As1 Sb1 Sr2 Zn1 (P21/m), 121Sb Mössbauer effect
functional: r²SCAN+rVV10
isomeric shift of Sb referred to InSb: 1.07 mm/s
e²qQ for Sb: -3.39 mm/s
EFG V_zz (Sb): 7.73 ×10²¹ V/m²
asymmetry parameter η of the Sb EFG tensor: 0.69

Hg1 P1 Sb1 (P3m1), 121Sb Mössbauer effect
functional: r²SCAN+rVV10
isomeric shift of Sb referred to InSb: -2.98 mm/s
e²qQ for Sb: 2.23 mm/s
EFG V_zz (Sb): -5.08 ×10²¹ V/m²
asymmetry parameter η of the Sb EFG tensor: 0.00

Ge1 Ni14 Sb1 (P4/mmm), 121Sb Mössbauer effect
functional: r²SCAN
isomeric shift of Sb referred to InSb: 3.24 mm/s
e²qQ for Sb: -1.75 mm/s
EFG V_zz (Sb): 3.99 ×10²¹ V/m²
asymmetry parameter η of the Sb EFG tensor: 0.00

Mg2 Sb2 Y1 (P-3m1), 121Sb Mössbauer effect
functional: r²SCAN+rVV10
isomeric shift of Sb referred to InSb: 1.78 mm/s
e²qQ for Sb: 0.38 mm/s
EFG V_zz (Sb): -0.87 ×10²¹ V/m²
asymmetry parameter η of the Sb EFG tensor: 0.00

Nb3 Sb2 V3 (R32), 121Sb Mössbauer effect
functional: r²SCAN
isomeric shift of Sb referred to InSb: 3.38 mm/s
e²qQ for Sb: -0.10 mm/s
EFG V_zz (Sb): 0.22 ×10²¹ V/m²
asymmetry parameter η of the Sb EFG tensor: 0.00

Y4SbPTe2 (P2/m), 121Sb Mössbauer spectrum
functional: r²SCAN+rVV10
isomeric shift of Sb referred to InSb: 1.67 mm/s
e²qQ for Sb: -0.46 mm/s
EFG V_zz (Sb): 1.06 ×10²¹ V/m²
asymmetry parameter η of the Sb EFG tensor: 0.60

Pt1 Sb2 Sc6 (P-62m), 121Sb Mössbauer effect
functional: r²SCAN
isomeric shift of Sb referred to InSb: 1.84 mm/s
e²qQ for Sb: 0.32 mm/s
EFG V_zz (Sb): -0.74 ×10²¹ V/m²
asymmetry parameter η of the Sb EFG tensor: 0.00

SbP3O9 (Cc), 121Sb Mössbauer spectrum
functional: r²SCAN
isomeric shift of Sb referred to InSb: -9.01 mm/s
e²qQ for Sb: 9.36 mm/s
EFG V_zz (Sb): -21.3 ×10²¹ V/m²
asymmetry parameter η of the Sb EFG tensor: 0.12

Cs1 K1 Sb1 Tl1 (Amm2), 121Sb Mössbauer effect
functional: r²SCAN+rVV10
isomeric shift of Sb referred to InSb: 0.05 mm/s
e²qQ for Sb: -3.42 mm/s
EFG V_zz (Sb): 7.80 ×10²¹ V/m²
asymmetry parameter η of the Sb EFG tensor: 0.14

P1 Sb1 Sr3 (P21/c), 121Sb Mössbauer effect
functional: r²SCAN+rVV10
isomeric shift of Sb referred to InSb: 1.44 mm/s
e²qQ for Sb: 1.59 mm/s
EFG V_zz (Sb): -3.62 ×10²¹ V/m²
asymmetry parameter η of the Sb EFG tensor: 0.75

Ru1 Sb1 Ti1 (Pnma), 121Sb Mössbauer effect
functional: r²SCAN
isomeric shift of Sb referred to InSb: 2.61 mm/s
e²qQ for Sb: 1.21 mm/s
EFG V_zz (Sb): -2.76 ×10²¹ V/m²
asymmetry parameter η of the Sb EFG tensor: 0.21

La2 Sb1 Te1 (R-3m), 121Sb Mössbauer effect
functional: r²SCAN+rVV10
isomeric shift of Sb referred to InSb: 1.21 mm/s
e²qQ for Sb: -0.66 mm/s
EFG V_zz (Sb): 1.51 ×10²¹ V/m²
asymmetry parameter η of the Sb EFG tensor: 0.00

LaPd2SbAs (P4/nmm), 121Sb Mössbauer spectrum
functional: r²SCAN
isomeric shift of Sb referred to InSb: 1.72 mm/s
e²qQ for Sb: -1.33 mm/s
EFG V_zz (Sb): 3.03 ×10²¹ V/m²
asymmetry parameter η of the Sb EFG tensor: 0.00

As2 La3 Sb1 (Immm), 121Sb Mössbauer effect
functional: r²SCAN+rVV10
isomeric shift of Sb referred to InSb: 0.98 mm/s
e²qQ for Sb: 0.81 mm/s
EFG V_zz (Sb): -1.84 ×10²¹ V/m²
asymmetry parameter η of the Sb EFG tensor: 0.29

Br1 O2 Sb1 Sn1 (Cmcm), 121Sb Mössbauer effect
functional: r²SCAN
isomeric shift of Sb referred to InSb: -5.76 mm/s
e²qQ for Sb: 10.58 mm/s
EFG V_zz (Sb): -24.1 ×10²¹ V/m²
asymmetry parameter η of the Sb EFG tensor: 0.14

Pd2 Sb1 Te1 (P-6m2), 121Sb Mössbauer effect
functional: r²SCAN
isomeric shift of Sb referred to InSb: -1.61 mm/s
e²qQ for Sb: -4.51 mm/s
EFG V_zz (Sb): 10.3 ×10²¹ V/m²
asymmetry parameter η of the Sb EFG tensor: 0.00